Calculated properties

GGA-PBEsol predicts that polar orthorhombic (Pca21) HfO2 with Zr on 50% of the cation sites (stress-free, one quasi-random Hf16Zr16O64 cell, uniform polarization reversal through the tetragonal structure) (remark: not checked against measurements) has a ΔE_sw (switching barrier) of 59.2 meV per formula unit, an energy of the switched state relative to the initial state, with the dopant sites unchanged of 0.0 meV per formula unit and a switched charge density along c divided by two (P_s) of 54.5 μC/cm².
one-shot HSE06 on r2SCAN+rVV10 orbitals and geometries predicts that a free-standing (001) slab of polar orthorhombic (Pca21) ZrO2 with 6 cation layers (polar c axis, 1 HCl adsorbed on each surface per 27 Å² cell, surfaces labeled by the as-cut polarization) (remark: not checked against measurements; the film left that phase as it relaxed, and what it became depends on the search) has a slab energy in excess of the bulk crystal and free HCl at 0 K, divided by the total area of both surfaces of 0.541 J/m² and an energy above the monoclinic bulk (space group P21/c), with HCl referenced to the free molecule at 0 K of 212.7 meV per cation.
r2SCAN+rVV10 predicts that an antiparallel bilayer of PtSe2 with its upper layer shifted 1/6 of the cell's long diagonal from AbC CbA stacking (at +4% biaxial strain, sites lettered from the bottom, anions in capitals, AbC AcB is at 1/3) (remark: not checked against measurements) has a relative stacking energy (AbC AcB set to zero) of 97.60 meV per unit cell, a d_int (distance between the layers' facing atomic planes) of 3.402 Å and an out-of-plane potential difference (top minus bottom, in vacuum) of 13.6 mV.
LAK on r2SCAN geometries gives a Ga atom (bonded to 5 O; 3.43 Å from the defect) at interstitial H (charge -1; as a hydroxyl; nearest metals Zn at 2.4 Å, Zn at 2.5 Å, In at 2.6 Å, Zn at 3.0 Å and Ga at 3.4 Å) in amorphous InGaZnO4 (remark: such values missed their lab check; a learned potential made the glass; metals trap two of the electrons, and in HSE06 such forms are almost never as stable as charge +1; the sign means little, as η is near 1) a C_Q (e²qQ/h) of ⁷¹Ga of 9.3 MHz.
RPBE at r2SCAN's lattice predicts that the (F_i + Au_Si) complex in diamond cubic silicon (charge +2, Cs but nearly C3v symmetry, local vibrational mode: the only one, mainly a stretch of Si-F) has a harmonic vibrational frequency (64-site supercell, single k-point) of 771 cm-1.
r2SCAN+rVV10 predicts that the etch step *ReF2 + *F → ReF3(g) (the Re is an adatom, and takes F from the terrace) on Re(0001) with 1.0 F per nm² on its terrace (1.05 nm² cell) has a r(Re-F) at the TS, bond formed of 2.82 Å, a r‡(Re-F), shorter of two cleaved bonds of 3.40 Å, a Re-F interatomic distance at the saddle point, longer of two bonds the reaction breaks of 3.41 Å and a lower-bound estimate of the imaginary harmonic frequency at the transition state of 134 cm-1.
rev-vdW-DF2 predicts that OH/Mo(321) (slab cell with a surface area of 1.11 nm²) has an eΦ at an adsorbate coverage of 12.6 per nm² of 2.81 eV, an adsorbate Bader charge, averaged over the adlayer, at 12.6 adsorbates/nm² of -0.61 e, an eΦ at an adsorbate coverage of 14.4 per nm² of 2.83 eV and an adsorbate Bader charge, averaged over the adlayer, at 14.4 adsorbates/nm² of -0.60 e.
optB88-vdW//PBE0-D3(BJ) predicts that the gas-phase reaction Ru(CH2CHCHCH2)(PhEt) → Ru(PhEt) + CH2CHCHCH2 (PhEt: ethylbenzene) (remark: not checked against measurements) has a ΔH_r(T = 298 K) of 357.4 kJ mol⁻¹.
CCSD(T)//ωB97X-D3(BJ) gives dissociative ionization of gaseous PbI2 into PbI + I⁺ + 2 e⁻ by electron impact (remark: not checked against measurements) a thermochemical threshold at 0 K of 12.49 eV.
r²SCAN predicts that Ti on Si's site next to interstitial H in 4H-SiC (P63mc) (4H polytype, charge -1, Cs symmetry, local vibrational mode: the 3rd highest of 3) has a harmonic wavenumber ν̃ of 1254 cm-1.
r²SCAN gives rock salt Al0.75Sc0.25N with B on 2.08% of the cation sites (stress-free, one quasi-random Al35Sc12BN48 cell) (remark: not checked against measurements) a lattice parameter a of 4.178 Å.
ωB97M-V//ωB97X-D3(BJ) predicts that gaseous HfCp2 (name: bis(cyclopentadienyl)hafnium) (remark: a ground state's spin is unsure) has a ground-state spin multiplicity (2S + 1) of 3.
CCSD(T)//ωB97X-D3(BJ) predicts that dissociative electron capture by gaseous CoCl(CO)2 to give Co(CO)2 + Cl⁻ (remark: not checked against measurements) has a thermochemical threshold at 0 K of 0.14 eV.
ωB97M-V//ωB97X-D3(BJ) predicts that the reaction SO2Br(g) + e⁻ → SOBr⁻(g) + O(g) (remark: not checked against measurements; a ground state's spin is unsure) has a thermochemical threshold at 0 K of 1.67 eV.
optB88-vdW//rev-vdW-DF2 predicts that the elementary step CHOH* + * → COH* + H* on Ru(0001) (remark: the same calculation in rev-vdW-DF2 missed its lab check; the saddle is mainly another motion than the bond's breaking) has an activation energy from the adsorbed reactant of 0.22 eV.
DD-RSH-CAM gives I on Si's site in β-MoSi2 (P6222) (remark: an unsure finite-size correction; a charge may not be stable; this method missed its lab check) an E(3+/2+) - E_VBM of 0.16 eV, an E_CBM - E(3+/2+) of 0.20 eV, an E(2+/1+) - E_VBM of 0.20 eV, an E_CBM - E(2+/1+) of 0.17 eV, an E(1+/1−) - E_VBM of 0.29 eV and an E_CBM - E(1+/1−) of 0.07 eV.
rev-vdW-DF2//r2SCAN+rVV10 predicts that the reaction O-H* + Ru(EtCp)2 → O-Ru(EtCp)* + EtCpH (Ru(EtCp)2 = bis(ethylcyclopentadienyl)ruthenium) at a full inhibitor layer of trimethoxy(propyl)silane (bound by Si(nPr)(OMe)3 + H* → SiC5H13O2* + CH4O; 2.5 per nm²), less one molecule per cell, on amorphous HfO2 with 6.7 OH per 100 Å² of surface (in-plane cell area 1.19 nm²) (remark: not checked against measurements; a surface atom is drawn up, over an unknown barrier; an unconfirmed saddle; one patch of a glass that a learned potential made) has an energy of the transition state with respect to the separated reactants of 2.24 eV, an activation energy E_a referenced to the adsorbed state of 3.14 eV and a TS energy on the inhibited surface relative to that on the uninhibited surface, each at its best site of 1.42 eV.
optB88-vdW//r2SCAN+rVV10 predicts that the reaction O-H* + MoCl5 → O-MoCl4* + HCl (with that O pulled off the surface) on amorphous MoO3 with an OH density of 4.1 nm⁻², as a model of native Mo oxide (in-plane cell area 1.46 nm²) (remark: r2SCAN+rVV10 missed its lab check on barriers; from a constrained structure, not a true saddle; one patch of a glass that a learned potential made) has an activation energy E_a referenced to the adsorbed state of 0.76 eV and an energy of the transition state with respect to the separated reactants of -0.44 eV.
a mean-field microkinetic model on rev-vdW-DF2 (worse than guessing on published processes) gives thermal ALD of TiAl on Al-terminated γ-TiAl(110) from TiF4, then AlH3(N(CH3)3) (doses: 10 Pa for 2 s then 100 Pa for 10 s, with 5 s purges) (remark: this model missed its lab check; some by-products' volatility is assumed; the cycles deposit an excess of the co-reactant's metal, off the film's composition; the amount may depend on the film's assumed reach; the co-reactant alone keeps depositing its own metal; the outcome rests on a by-product's vapour pressure, which is very unsure) a net growth per cycle of aluminum at a deposition temperature of 300 °C of 210 atoms/nm², a net growth per cycle of titanium at a deposition temperature of 300 °C of 7.3 atoms/nm², a net growth per cycle of aluminum at a deposition temperature of 400 °C of 7400 atoms/nm² and a net growth per cycle of titanium at a deposition temperature of 400 °C of 4.0 atoms/nm².
unimolecular rate theory on PBE0-D3(BJ) gives gaseous W((CH3)3CN)2(N(CH3)2)2 (10 Pa diluted in 100 Pa N2) (remark: the same calculation in ωB97M-V missed its lab check on main-group rates) a lg(k_upper / s⁻¹) at 100 °C, one-step unimolecular decomposition, sum over channels of -17.6, a lg(k_upper / s⁻¹) at 200 °C, one-step unimolecular decomposition, sum over channels of -10.3, a lg(k_upper / s⁻¹) at 300 °C, one-step unimolecular decomposition, sum over channels of -5.1, a lg(k_upper / s⁻¹) at 400 °C, one-step unimolecular decomposition, sum over channels of -1.4 and a temperature for an upper-limit total one-step unimolecular decomposition rate of 0.01 s⁻¹ of 380 °C.
r2SCAN+rVV10 with PBEsol's Born charges and ε∞ gives an anatase cell of 8 TiO2 units with 5 of its titanium atoms replaced by germanium (one quasirandom arrangement, sp. gr. P2, ideal anatase axes labeled so that a ≤ b, monodomain at T = 0 K, cell parameters fixed at zero-stress values) (remark: this method missed its lab check) a min. principal dielectric constant (static) of 12.9, a middle eigenvalue of the static dielectric tensor of 17.8 and a maximum principal static relative permittivity of 19.4.
rev-vdW-DF2 gives Si2 adsorbed on the (10-12) facet of TaSi2 with Si as the terminating layer (remark: the surface itself rearranges) a net QTAIM charge on the adsorbate of -0.23 e, a work function change upon adsorption at one adsorbate per 1.53 nm² of 0.00 eV and a maximum harmonic vibrational wavenumber of the adsorbate of 430 cm-1.
ωB97M-V//ωB97X-D3(BJ) predicts that the gas-phase dissociative ionization e⁻ + Hf(CH2SiMe3)Cl3 → Hf(CH2SiMe3)Cl2⁺ (rearranged) + Cl + 2 e⁻ (remark: not checked against measurements) has a thermochemical threshold at 0 K of 11.13 eV.
r²SCAN gives Ge on Co's site in CoSi2 (Fm-3m) (rich limits set by the pure elements or spontaneous vacancies, ignoring other compounds) (remark: not checked against measurements) an E_sol(Ge), Co-rich, μ_Ge = E_bulk(Ge) of 2.26 eV and an E_sol(Ge), Si-rich, μ_Ge = E_bulk(Ge) of 1.03 eV.